(0001)-oriented α-Al2O3 with a hydroxylated surface (15.3 bridging OH sites/nm²), ordered monolayer of the aminosilane C15H33NSi (O-H* + R-SiMe2(NMe2) → O-SiMe2R* + HNMe2, R = undec-10-enyl), areal density 2.04 nm⁻², 2-molecule supercell
functional: rev-vdW-DF2
number of gauche bonds in the tails: 1 per cell
mean number of bonds to the surface: 1 per molecule
mean bond length from the molecule's Si to the surface's O: 1.67 Å

pristine Ta(110), ordered monolayer of the thiol C11H24S (R-SH → RS* + ½ H2, R = undecyl), areal density 3.72 nm⁻², 2-molecule supercell
functional: rev-vdW-DF2
number of gauche bonds in the tails: 0 per cell
mean number of bonds to the surface: 4 per molecule
mean bond length from the molecule's S to the surface's Ta: 2.58 Å

uncovered (110) surface of TiO2 with the rutile structure, ordered monolayer of the alcohol C10H5F17O (R-OH → RO* + H*, R = 1H,1H,2H,2H-perfluorodecyl, H* on a surface anion), areal density 2.61 nm⁻², 1-molecule supercell
functional: rev-vdW-DF2
remark: sensitive to the slab's thickness
number of gauche bonds in the tails: 0 per cell
mean number of bonds to the surface: 1 per molecule
bond length from the molecule's O to the surface's Ti: 1.82 Å

bare β-Ga2O3(010), ordered monolayer of the carboxylic acid C5H10O2 (R-COOH → RCOO* + H*, R = butyl, H* on a surface anion), areal density 4.37 nm⁻², 3-molecule supercell
functional: rev-vdW-DF2
number of gauche bonds in the tails: 0 per cell
mean number of bonds to the surface: 1.67 per molecule
mean bond length from the molecule's O to the surface's Ga: 2.01 Å

pristine Al(111), ordered monolayer of the carboxylic acid C5H10O2 (R-COOH → RCOO* + ½ H2, R = butyl), areal density 4.15 nm⁻², 2-molecule supercell
functional: rev-vdW-DF2
number of gauche bonds in the tails: 0 per cell
mean number of bonds to the surface: 2 per molecule
mean bond length from the molecule's O to the surface's Al: 1.93 Å